hafnium tantalum nitride Hf3TaN4 (space group Pmm2, No. 25), +2.25% uniaxial strain along [100], other dimensions held by DFT (r2SCAN) => density of states N(E) averaged over approximately EF ± 0.2 eV 0.309 states/eV per atom, ΔE vs. the undeformed cell 9.922 meV/atom, uniaxial stress (+ tensile, − compressive) 12.08 GPa
rock salt ScS (space group Fm-3m, No. 225), +3.6% uniaxial strain along [110], other dimensions held by HSEsol => density of states N(E) averaged over approximately EF ± 0.2 eV 0.419 states/eV per atom, Fermi velocity averaged over the Fermi surface 8.911 10⁵ m/s, ΔE vs. the undeformed cell 12.96 meV/atom, uniaxial stress (+ tensile, − compressive) 6.322 GPa
MgLaZn2Cd (space group I-4m2) by TM => density of states N(E) averaged over approximately EF ± 0.2 eV 0.790 states/eV per atom
PbMn2O6 (space group P-31m) by DFT-PBEsol (remark: not the ground state) => density of states N(E) averaged over approximately EF ± 0.2 eV 0.420 states/eV per atom, spin polarization near EF 59.69 %, shear modulus (VRH average) 71.04 GPa, Hill-averaged Young's modulus 175.6 GPa, C11 285.8 GPa, C12 103.1 GPa
TaTiCN (space group Pmn21) by hybrid DFT (HSE06) => density of states N(E) averaged over approximately EF ± 0.2 eV 0.202 states/eV per atom
intermetallic AuAg (space group R-3m, No. 166) by hybrid DFT (HSE06) => density of states N(E) averaged over approximately EF ± 0.2 eV 0.236 states/eV per atom, Fermi velocity averaged over the Fermi surface 15.58 10⁵ m/s
intermetallic NiGaSn (space group F-43m, No. 216) by hybrid DFT (HSE06) => density of states N(E) averaged over approximately EF ± 0.2 eV 0.260 states/eV per atom, Fermi velocity averaged over the Fermi surface 12.47 10⁵ m/s
HfWSe2Te2 (space group P-6m2, No. 187), on the lattice of VWSe2Te2 by r2SCAN+rVV10 => density of states N(E) averaged over approximately EF ± 0.2 eV 0.601 states/eV per atom
CaCu3B (space group P4mm), on the lattice of CaPd3B by DFT-PBEsol => density of states N(E) averaged over approximately EF ± 0.2 eV 0.384 states/eV per atom
intermetallic Cr2Co (space group Fd-3m, No. 227), -1.5% biaxial strain in the (111) plane, other dimensions held by r2SCAN+rVV10 (remark: doubtful: the average over energy may be far from the value at the Fermi level itself, and can even change the other way) => density of states N(E) averaged over approximately EF ± 0.2 eV 0.888 states/eV per atom
intermetallic Sr2Sc (space group R-3m, No. 166) by r2SCAN+SOC => density of states N(E) averaged over approximately EF ± 0.2 eV 2.243 states/eV per atom, Fermi velocity averaged over the Fermi surface 1.337 10⁵ m/s
MgScTa (space group I4mm) by DFT (r2SCAN) => density of states N(E) averaged over approximately EF ± 0.2 eV 0.499 states/eV per atom, Fermi velocity averaged over the Fermi surface 2.553 10⁵ m/s, Drude ħω_p (rms average over x, y and z) 2.631 eV, basal-plane Drude plasma energy ħω_p 2.951 eV, c-axis Drude plasma frequency 1.832 eV, direction-averaged ρλ 24.12 10⁻¹⁶ Ω m²
hcp Ga by WC => density of states N(E) averaged over approximately EF ± 0.2 eV 0.389 states/eV per atom, Fermi velocity averaged over the Fermi surface 15.80 10⁵ m/s
intermetallic CoRh2Pt (space group I-4m2, No. 119), on the lattice of RuRh2Pt by DFT (LDA) => density of states N(E) averaged over approximately EF ± 0.2 eV 1.510 states/eV per atom, Fermi velocity averaged over the Fermi surface 3.020 10⁵ m/s, spin polarization near EF -9.14 %, maximum atom-resolved spin moment 1.671 μB
intermetallic Ta2W2Cu (space group I4/mmm, No. 139) by vdW-DF2 => density of states N(E) averaged over approximately EF ± 0.2 eV 0.684 states/eV per atom
magnesium cobalt germanide MgCoGe (space group P4/nmm, No. 129) by hybrid DFT (HSE06) => density of states N(E) averaged over approximately EF ± 0.2 eV 0.300 states/eV per atom
rubidium potassium calcium oxide RbKCaO2 (space group I4mm, No. 107) by DFT (LDA) => density of states N(E) averaged over approximately EF ± 0.2 eV 0.987 states/eV per atom
tetragonal YC2 by hybrid DFT (HSE06) => density of states N(E) averaged over approximately EF ± 0.2 eV 0.217 states/eV per atom, Fermi velocity averaged over the Fermi surface 10.67 10⁵ m/s
YMnSi (space group P4/nmm) by WC => density of states N(E) averaged over approximately EF ± 0.2 eV 0.775 states/eV per atom, spin polarization near EF -41.85 %, maximum atom-resolved spin moment 2.107 μB
AgBSe2 (space group C2/m, No. 12) by TM => density of states N(E) averaged over approximately EF ± 0.2 eV 0.305 states/eV per atom
intermetallic Hf2PdAl3 (space group R-3m, No. 166) by DFT-PBEsol => density of states N(E) averaged over approximately EF ± 0.2 eV 0.888 states/eV per atom, shear modulus (VRH average) 85.11 GPa, Hill-averaged Young's modulus 212.7 GPa, C11 254.0 GPa, C12 71.50 GPa, C13 88.56 GPa
Ta3Mo5 (space group P4mm) by TM => density of states N(E) averaged over approximately EF ± 0.2 eV 0.538 states/eV per atom
intermetallic ZrMg2Ga (space group I4/mmm, No. 139), on the lattice of ZrIn2Ga by DFT-PBEsol => density of states N(E) averaged over approximately EF ± 0.2 eV 1.045 states/eV per atom, Fermi velocity averaged over the Fermi surface 3.173 10⁵ m/s
intermetallic V3Ru (space group Immm, No. 71) by DFT (LDA) => density of states N(E) averaged over approximately EF ± 0.2 eV 0.670 states/eV per atom, Fermi velocity averaged over the Fermi surface 4.404 10⁵ m/s